{"compound": "Si2N2O", "space_group": "Cmc21, orthorhombic", "system": "F_O–F_O pair", "method": "DFT-HSE06", "remark": "the host may rearrange around F_O(0)", "pairing energy (neutral pair from neutral constituents, positive = bound) [eV]": 1.96}
{"compound": "Al2WO6 (10-10)", "space_group": "P-31m, trigonal", "system": "terminated by AlO2 over WO2", "method": "DFT-r2SCAN", "directionally averaged tensile surface stress [N/m]": 1.7}